Calculated properties

| crystal | symmetry | theory | result |
|---|---|---|---|
| LaSeO3F | P21/m | HSE06 | lowest optical phonon frequency at Γ (imaginary shown as negative) 38.88 cm-1 |
| monoclinic GeSe2O8 | C2/m | rVV10 | B_0 21 GPa |